Simulation summary

Li4TaBiNb2O12 (R3) by DFT (PBE) (remark: doubtful: it includes the strain energy of another functional's geometry) => E_mix (ref. Li2TaNbO6 and Li2BiNbO6, both R3) 3.161 meV/atom